[DD-r2SCAN] monoclinic HfO2 in P21/c, Ir on Hf's site, net spin 0 μB at charge -1 and 1 μB at charge -2 (remark: one charge is never the lowest (negative U)): total mass-weighted distortion ΔQ (-1/-2) = 14.83 amu^½ Å, max. atomic displacement, -1/-2 = 0.99 Å
[DFT-HSE06] beta-silicon nitride, silicon–nitrogen divacancy, N site with 3 Si ligands, mean bond length 1.74 Å, net spin moment 1 μB when the charge is 0 and 0 μB when it is -1, metastable geometry at charge 0: total mass-weighted distortion ΔQ (0/-1) = 0.96 amu^½ Å, max. atomic displacement, 0/-1 = 0.10 Å
[DD-r2SCAN] IGZO in P2/m, native gallium interstitial, ordered cations, spin moment of 1 μB in the +2 charge state and 0 μB in the +1 charge state, with the +2 state in a metastable geometry (remark: one charge is never the lowest (negative U); the same atoms are lower as another defect): total mass-weighted distortion ΔQ (+2/+1) = 1.67 amu^½ Å, max. atomic displacement, +2/+1 = 0.11 Å
[DFT-r2SCAN] 4H-silicon carbide, pair made of a carbon vacancy and magnesium replacing silicon, hk configuration, Si(h) and C(k) sites, total magnetic moment 1 μ_B for q = +1 and 0 μ_B for q = 0: total mass-weighted distortion ΔQ (+1/0) = 0.75 amu^½ Å, max. atomic displacement, +1/0 = 0.07 Å
[DD-r2SCAN] gallium nitride, ruthenium interstitial, N↑ − N↓ equivalent to 0 μB at q = +2 and 1 μB at q = +1 (remark: one charge is never the lowest (negative U)): total mass-weighted distortion ΔQ (+2/+1) = 2.59 amu^½ Å, max. atomic displacement, +2/+1 = 0.20 Å
[DFT-r2SCAN] silicon, pair made of tin at a substitutional site and platinum at a substitutional site, N↑ − N↓ equivalent to 0 μB at q = 0 and 1 μB at q = -1 (remark: the spin is unsure): total mass-weighted distortion ΔQ (0/-1) = 1.66 amu^½ Å, max. atomic displacement, 0/-1 = 0.08 Å
[HISS] quartz (silica) in P3₂21, osmium replacing silicon, N↑ − N↓ equivalent to 1 μB at q = +1 and 0 μB at q = 0 (remark: the spin is unsure): total mass-weighted distortion ΔQ (+1/0) = 3.48 amu^½ Å, max. atomic displacement, +1/0 = 0.27 Å
[HISS] m-zirconium dioxide, hydrogen interstitial, N↑ − N↓ equivalent to 0 μB at q = +1 and 1 μB at q = 0 (remark: one charge is never the lowest (negative U)): total mass-weighted distortion ΔQ (+1/0) = 1.66 amu^½ Å, max. atomic displacement, +1/0 = 0.19 Å
[DD-r2SCAN] α-aluminum oxide in R3̄c, osmium replacing aluminum, N↑ − N↓ equivalent to 2 μB at q = +3 and 3 μB at q = +2: total mass-weighted distortion ΔQ (+3/+2) = 1.16 amu^½ Å, max. atomic displacement, +3/+2 = 0.13 Å